First-principles data

In the lab, LaN (rock-salt, Fm-3m) shows a formation enthalpy of -303.34 kJ/mol (298 K). At the r2SCAN meta-GGA level, LaN (I4mm, tetragonal) shows a formation energy of -1.5 eV per atom. According to r2SCAN+D4, TiNF (R3̄m, rhombohedral) has a formation energy of -2.4 eV per atom. At the r2SCAN meta-GGA level, LuHfCo2 (Fm-3m) shows a formation energy of -0.3 eV per atom. According to r2SCAN+rVV10, BaGa2SiTe6 (C2/c) (no spin) has a formation energy of -0.6 eV per atom. At the r2SCAN meta-GGA level, NpAu₂Si₂ (I4/mmm, tetragonal) shows a formation energy of -0.5 eV per atom. According to r2SCAN+rVV10, Au₃InPb (P3̄m1, trigonal) has a formation energy of -0.1 eV per atom. At the r2SCAN meta-GGA level, BaBe2Si2O7 (Pmn21) shows a formation energy of -3.2 eV per atom. At the r2SCAN meta-GGA level, CsRh₂P₂ (I4/mmm, tetragonal) shows a formation energy of -0.9 eV per atom. According to r2SCAN+rVV10, Pb₂Cd(PO₄)₂ (C2/c, monoclinic) has a formation energy of -2.1 eV per atom. According to r2SCAN meta-GGA, RbKBi₂O₆ (C2, monoclinic) has a formation energy of -1.2 eV per atom. According to r2SCAN meta-GGA, NaZr₄Se₅ (R3m, rhombohedral) has a formation energy of -1.5 eV per atom. At the r2SCAN meta-GGA level, BaPaIr2 (Pmmn) shows a formation energy of -0.6 eV per atom. According to r2SCAN meta-GGA, Hf₄Ni₅Sn₄ (P4̄3m, cubic) has a formation energy of -0.6 eV per atom. According to r2SCAN meta-GGA, CrB-type ScSi has a formation energy of -0.9 eV per atom. According to r2SCAN meta-GGA, Hf₃Mo₂C₄ (C2/m, monoclinic) has a formation energy of -0.7 eV per atom. At the r2SCAN+D4 level, AlOI (Pca2₁, orthorhombic) shows a formation energy of -2.1 eV per atom.